| Compound | Symmetry | Case | Theory | Result |
|---|---|---|---|---|
| HfIr3 | Pm-3m | (111) surface, 4.5 Å film | PBE | work function φ 4.62 eV |
| tetragonal Co | I4/mmm | neutral H_i defect, under +2.4% of biaxial strain in the (001) plane, 27-atom cell | PBE | maximum host-atom displacement 0.061 Å |